r2SCAN+rVV10 gives GeAs4Se8 in F-43m, no. 216 a magnetic moment of 0.0 μB/atom.